| Compound | Space group | Method | Result | expt. |
|---|---|---|---|---|
| LaAgTi2O6 | Fm-3m | r2SCAN | density 6.22 g/cm³; energy above competing phases 64 meV/atom; cohesive energy 6.28 eV/atom | - |
| Mg2Pt5Zn3 | Pmmm | PBEsol | density 14.02 g/cm³; states at Fermi level 0.22 per eV per atom | - |
| r-boron nitride | - | optB86b-vdW | density 2.32 g/cm³ | density = 2.25 g/cm³ (rhombohedral) |
| NbSi | Cmcm, orthorhombic | r2SCAN | density 6.55 g/cm³; cohesive energy 6.15 eV/atom; states at Fermi level 0.521 per eV per atom | - |
| Pd2SCl2 | I41/amd | r2SCAN+rVV10 | density 3.71 g/cm³; energy above competing phases 94 meV/atom; cohesive energy 3.44 eV/atom | - |
| t-lanthanum orthovanadate | - | r2SCAN | density 4.62 g/cm³; energy above competing phases -172 meV/atom; cohesive energy 6.61 eV/atom | - |
| BiIrTe | Pca2₁, orthorhombic | rev-vdW-DF2 | density 12.32 g/cm³; energy above competing phases -64 meV/atom | BiIrTe (pyrite-type derivative): density = 12.79 g/cm³ (298 K, X-ray density) |
| BeAlF5 | C2/c | r2SCAN+rVV10 | density 2.99 g/cm³; cohesive energy 5.46 eV/atom | - |
| Zr₆RhTe₂ | P-62m, hexagonal | r2SCAN | density 7.69 g/cm³; energy above competing phases -38 meV/atom; cohesive energy 5.64 eV/atom; states at Fermi level 0.60 per eV per atom | - |
| Sr₄SnS₅ | I4/m, tetragonal | r2SCAN+rVV10 | density 3.91 g/cm³; energy above competing phases 31 meV/atom; cohesive energy 4.73 eV/atom | - |
| SnIr2AsSe2 | Pm | r2SCAN+rVV10 | density 10.45 g/cm³; cohesive energy 4.94 eV/atom; states at Fermi level 0.197 per eV per atom | - |
| TbNiCuSi₆ | Cmcm, orthorhombic | r2SCAN | density 5.25 g/cm³; states at Fermi level 0.338 per eV per atom | - |